When VRu [P2/m] is calculated with r2SCAN+SOC, the magnetic anisotropy constant K is 0.079 MJ/m³ and the anisotropy energy E<sub>ani</sub> is 0.020 meV per magnetic atom.
We ran r2SCAN+rVV10 on rhombohedral RbLi2BiI6 [R-3, no. 148] and found that its 4p-projected electron count per Rb site in the occupied bands is 6.0, its centroid of the occupied Rb 4p PDOS (E<sub>VBM</sub> = 0) is -10.01 eV, its 6s-projected electron count per Bi site in the occupied bands is 2.0, its centroid of the occupied Bi 6s PDOS (E<sub>VBM</sub> = 0) is -9.88 eV, its 6p-projected electron count per Bi site in the occupied bands is 2.3 and its 5p-projected electron count per I site in the occupied bands is 5.5.